Simulation summary

* ZnO:Sn (P63mc, [Sn] = 2.6×10²¹ cm⁻³, 6.25% of Zn sites), periodic dopant array, charge state q = 0, cell fixed to the undoped r2SCAN lattice, local symmetry 3m: r2SCAN meta-GGA (remark: not checked against measurements) avg. NN bond length at the Sn atom 2.207 Å, shortest distance from Sn to an atom in its first coordination shell 2.133 Å, maximum nearest-neighbour distance of Sn 2.428 Å, Sn off-center displacement 0.18 Å, mean nearest-neighbour distance at the substitution site in the pristine host 1.973 Å
* ZnO (P63mc) with Sn on 2.08% of the Zn sites (8.8×10²⁰ cm⁻³), periodic array of neutral dopants, at the undoped r2SCAN lattice, site symmetry 3m: r2SCAN meta-GGA (remark: not checked against measurements) avg. NN bond length at the Sn atom 2.133 Å, shortest distance from Sn to an atom in its first coordination shell 2.118 Å, maximum nearest-neighbour distance of Sn 2.177 Å, Sn off-center displacement 0.07 Å, mean nearest-neighbour distance at the substitution site in the pristine host 1.973 Å
* GaAs (F-43m) with Sn replacing 3.7% of the Ga atoms (8.1×10²⁰ cm⁻³), periodic dopant array, charge state q = 0, cell fixed to the undoped r2SCAN lattice, local symmetry -43m: r2SCAN meta-GGA (remark: not checked against measurements) avg. NN bond length at the Sn atom 2.600 Å, Sn off-center displacement 0.00 Å, mean nearest-neighbour distance at the substitution site in the pristine host 2.454 Å
* InAs (F-43m) with Sn replacing 3.12% of the In atoms (5.6×10²⁰ cm⁻³), neutral impurity centers of point symmetry -43m, periodically repeated, lattice vectors from the r2SCAN+rVV10 pristine crystal: r2SCAN meta-GGA (remark: not checked against measurements) avg. NN bond length at the Sn atom 2.649 Å, Sn off-center displacement 0.00 Å, mean nearest-neighbour distance at the substitution site in the pristine host 2.634 Å
* 3C polytype of SiC (F-43m) with tin substituting for 3.7% of the carbon at a dopant density of 1.8×10²¹ cm⁻³, periodic dopant array, charge state q = 0, cell fixed to the undoped r2SCAN lattice, local symmetry -43m: r2SCAN meta-GGA (remark: not checked against measurements) avg. NN bond length at the Sn atom 2.248 Å, Sn off-center displacement 0.00 Å, mean nearest-neighbour distance at the substitution site in the pristine host 1.887 Å
* heavily tin-doped 4H-SiC (P6_3mc) with 1.56% carbon-site substitution (7.6×10²⁰ cm⁻³), periodic array of neutral dopants, site beside 4 Si (hexagonal), at the undoped r2SCAN lattice, site symmetry 3m: r2SCAN meta-GGA (remark: not checked against measurements; another form is close in energy, and other methods may prefer it) avg. NN bond length at the Sn atom 2.275 Å, shortest distance from Sn to an atom in its first coordination shell 2.271 Å, maximum nearest-neighbour distance of Sn 2.288 Å, Sn off-center displacement 0.01 Å, mean nearest-neighbour distance at the substitution site in the pristine host 1.886 Å, average linear lattice expansion if the cell were free to relax 0.606 %
* InAs (F-43m) with Sn replacing 1.56% of the In atoms (2.8×10²⁰ cm⁻³), neutral impurity centers of point symmetry -43m, periodically repeated, lattice vectors from the r2SCAN+rVV10 pristine crystal: r2SCAN meta-GGA (remark: not checked against measurements) avg. NN bond length at the Sn atom 2.640 Å, Sn off-center displacement 0.00 Å, mean nearest-neighbour distance at the substitution site in the pristine host 2.634 Å
* Ia-3 phase of In2O3 with tin incorporated at 1.56% of its indium sites (4.8×10²⁰ dopants per cm³), periodic array of neutral dopants, site beside 6 O, at the undoped r2SCAN lattice, site symmetry -3: r2SCAN meta-GGA (remark: not checked against measurements; another form is close in energy, and other methods may prefer it) avg. NN bond length at the Sn atom 2.094 Å, Sn off-center displacement 0.00 Å, mean nearest-neighbour distance at the substitution site in the pristine host 2.183 Å, average linear lattice expansion if the cell were free to relax 0.053 %, dopant-induced linear strain normalized to dopant density 1.12 Å^3, theoretical energy gap change attributable purely to doping-induced lattice strain -0.009 eV